{"formula": "hydrogen-passivated Si0.5Ge0.5(100)-2×1 surface (one H on each dimer atom)", "case": "Br atom (bonded to Ge of the surface) of reacted Br2 (split into Br (on Ge) and Br (on Si)), coverage 0.82 per nm²", "xc": "r2SCAN ΔSCF on r2SCAN+rVV10 geometries", "remark": "its lab check passed, but had no case like this; one random arrangement of the alloy; other products may be lower", "Br 3d5/2 core-level binding energy (CLBE, from the surface's pre-adsorption vacuum level, aligned to one measured peak) [eV]": 73.54}
{"formula": "Ru(0001), with a quarter layer of O in hcp hollows (2×2)", "case": "Br atom (bonded to H, and to Ru of the surface; donating an H bond to O) of intact adsorbed HBr, coverage 0.99 per nm²", "xc": "RPBE ΔSCF on r2SCAN+rVV10 geometries", "remark": "at best metastable, as a reacted form is lower", "Br 3d5/2 core-level binding energy relative to E_F (calibrated against one experimental peak) [eV]": 70.54}
{"formula": "amorphous Si3N4 with 4.3 NH2 and 4.3 NH per nm²", "case": "Br atom (bonded to Hf; one of 4 alike) of intact adsorbed HfBr4, coverage 0.86 per nm²", "xc": "HSE06 ΔSCF on r2SCAN+rVV10 geometries", "remark": "its lab check passed, but had no case like this; one small patch, and a learned potential made the glass; the surface is metastable, as it has a lower form; at best metastable, as a reacted form is lower", "Br 3d5/2 core-level binding energy (CLBE, from the surface's pre-adsorption vacuum level, aligned to one measured peak) [eV]": 72.64}
{"formula": "bare m-HfO2(-111) surface", "case": "Br atom (bonded to Hf of the surface) of reacted HBr (split into Br (on Hf) and H (on O)), coverage 0.76 per nm²", "xc": "PBEsol ΔSCF on r2SCAN+rVV10 geometries", "remark": "its lab check passed, but had no case like this; other products may be lower", "Br 3d5/2 core-level binding energy (CLBE, from the surface's pre-adsorption vacuum level, aligned to one measured peak) [eV]": 73.78}
{"formula": "bare NiSi(010), in the setting Pnma, whose b is the shortest axis", "case": "Br atom (bonded to Si of the surface) of adsorbed atomic Br, coverage 0.89 per nm²", "xc": "PBEsol ΔSCF on r2SCAN+rVV10 geometries", "remark": "its lab check passed, but had no case like this; the thin slab distorts; the surface is metastable, as it has a lower form", "Br 3d5/2 core-level binding energy relative to E_F (calibrated against one experimental peak) [eV]": 68.87}
{"formula": "bare Cu(111) surface", "case": "Br atom (bonded to 3 Cu of the surface; one of 2 alike) of reacted SnBr4 (split into Br2Sn (on Cu) and 2 × Br (on Cu)), coverage 1.14 per nm²", "xc": "PBEsol ΔSCF on r2SCAN+rVV10 geometries", "remark": "its lab check passed, but had no case like this; other products may be lower", "Br 3d5/2 core-level binding energy relative to E_F (calibrated against one experimental peak) [eV]": 68.78}
{"formula": "silanol-terminated SiO2 (α-cristobalite, (101) face) with 4.9 single ≡Si–OH sites per nm²", "case": "Br atom (bonded to Ti; one of 4 alike) of intact adsorbed TiBr4, coverage 0.61 per nm²", "xc": "HSE06 ΔSCF on r2SCAN+rVV10 geometries", "remark": "its lab check passed, but had no case like this", "Br 3d5/2 core-level binding energy (CLBE, from the surface's pre-adsorption vacuum level, aligned to one measured peak) [eV]": 74.95}
{"formula": "bare Si(100), with buckled dimers (p(2×2))", "case": "Br atom (in Br3Ti; bonded to Ti, and to Si of the surface; one of 2 alike) of reacted TiBr4 (split into Br3Ti (on Si) and Br (on Si)), coverage 0.85 per nm²", "xc": "HSE06 ΔSCF on r2SCAN+rVV10 geometries", "remark": "its lab check passed, but had no case like this; other products may be lower", "Br 3d5/2 core-level binding energy (CLBE, from the surface's pre-adsorption vacuum level, aligned to one measured peak) [eV]": 74.95}
{"formula": "hydroxylated α-Al2O3(0001), with 15.3 bridging OH per nm²", "case": "Br atom (bonded to Zr; accepting 2 H bonds from O; one of 4 alike) of intact adsorbed ZrBr4, coverage 0.73 per nm²", "xc": "r2SCAN ΔSCF on r2SCAN+rVV10 geometries", "remark": "its lab check passed, but had no case like this", "Br 3d5/2 core-level binding energy (CLBE, from the surface's pre-adsorption vacuum level, aligned to one measured peak) [eV]": 72.37}
{"formula": "bare MgO(100) surface", "case": "Br atom (bonded to Mg of the surface; accepting an H bond from O) of reacted HBr (split into Br (on Mg) and H (on O)), coverage 0.71 per nm²", "xc": "r2SCAN ΔSCF on r2SCAN+rVV10 geometries", "remark": "its lab check passed, but had no case like this; other products may be lower", "Br 3d5/2 core-level binding energy (CLBE, from the surface's pre-adsorption vacuum level, aligned to one measured peak) [eV]": 72.40}
{"formula": "bare C54-TiSi2(001)", "case": "Br atom (bonded to H, and to Ti of the surface) of intact adsorbed HBr, coverage 0.64 per nm²", "xc": "RPBE ΔSCF on r2SCAN+rVV10 geometries", "remark": "its lab check passed, but had no case like this; the thin slab distorts; the surface is metastable, as it has a lower form; at best metastable, as a reacted form is lower", "Br 3d5/2 core-level binding energy relative to E_F (calibrated against one experimental peak) [eV]": 71.05}